Simulation summary

Crystal & Space group & Case & Theory & Remark & Result \\
\hline
additional Co atom in organosilicate glass (SiCOH) containing one CH3 group for every three Si & - & Fermi level at mid-gap & r2SCAN meta-GGA & not checked against measurements; the glass is a bond-switching model; a higher charge may be more stable & ground-state charge state 1 e \\
ZnS & F$\bar{4}$3m, #216 & in tension along [100], other stresses relaxed & r2SCAN meta-GGA & past the first instability in r2SCAN & volume change at 47.5% tensile strain 24.1 %; volume change at 50% tensile strain 25.6 %; volume change at 52.5% tensile strain 27.2 %; volume change at 55% tensile strain 27.9 %; volume change at 57.5% tensile strain 27.3 % \\
SiO$_{2}$(101) (α-cristobalite, 4.9 single silanols/nm²) & - & band of the O-H stretch of OH bonded to Hf and Si (one mode per cell) at the reacting site before the step Hf-O-H* + SiMe3(NMe2) → Hf-O-SiMe3* + HNMe2 (earlier: HfCl4 binds at O-H and loses Cl as HCl, then H2O replaces the grafted group's Cl with OH, releasing HCl (three times)), 1.6 nm² cell & GGA-PBEsol & such values missed their lab check in r2SCAN+rVV10 & harmonic frequency 3540 cm^-1 \\
W substituting for one Ti atom 4.5 Å beneath the Si-terminated (021) surface of C49-TiSi$_{2}$ & - & axes a < c < b & RPBE on rescaled rev-vdW-DF2 geometries & the same calculation in rev-vdW-DF2 missed its lab check on pure metals; the real surface would probably be partly covered by its own adatoms & substitutional formation energy E$_{form}$ (W supplied by solid tungsten, Ti removed to solid titanium) 1.46 eV \\
gaseous CrCp(NH2) & - & name: amido(cyclopentadienyl)chromium & ωB97X-D3(BJ) & - & shortest Cr–C bond length (central atom to ligand) 2.295 Å; max. central atom-ligand distance d(Cr-C) 2.332 Å; chromium–nitrogen distance 1.879 Å; Cp–Cr–N bond angle 180 degrees \\
pristine amorphous InGaZnO$_{4}$ & - & etch step *GaCl + *O + HCl(g) → *GaCl-Cl + *O-H (HCl splitting its H-Cl bond; once the site has reacted with 1 HCl), at a site with one Ga that starts bonded to O at 1.82, O at 1.85, O at 1.87 and Cl at 2.14 Å, 1.16 nm² cell & HSE06-D3(BJ)//r²SCAN+rVV10 & one patch of a glass that a learned potential made & calculated gap between the highest occupied and lowest unoccupied levels of the thin slab before reaction, including surface states 2.87 eV; E$_{HOMO}$ − E$_{vac}$ of the slab before reaction -8.23 eV; slab conduction band minimum (CBM) including surface states, relative to vacuum, before reaction -5.36 eV \\
freestanding (110)-oriented rutile TiO$_{2}$ (P42/mnm) film 6 cation layers thick & - & 2×1 cell, bare, doped with 1 Al for Ti and 1 F for O per 38 Å² cell, dopants in the second cation layer & one-shot HSE06 on r²SCAN+rVV10 orbitals and geometries & the same calculation in r2SCAN+rVV10 missed its lab check & segregation energy E$_{seg}$ relative to the slab centre (negative = favourable) -0.205 eV per Al \\
F-terminated Si(100)-(2×1) (one F per dimer atom) & - & etch step (*Si)2(*SiF)SiF + CF2(g) → (*Si)(*SiF)SiF-CF2-*Si (CF2 inserting into the Si-Si back bond), 1.18 nm² cell & transition-state theory on RPBE//r²SCAN+rVV10 & r2SCAN+rVV10 missed its lab check on barriers; a barrierless path may exist; a lower path may exist & common logarithm of the rate in s⁻¹ per empty site for crossing the barrier from the gas at 1 Torr and 25 °C -12.4; common logarithm of the rate in s⁻¹ per empty site for crossing the barrier from the gas at 1 Torr and 250 °C -6.7; common logarithm of the rate in s⁻¹ per empty site for crossing the barrier from the gas at 1 Torr and 600 °C -3.6 \\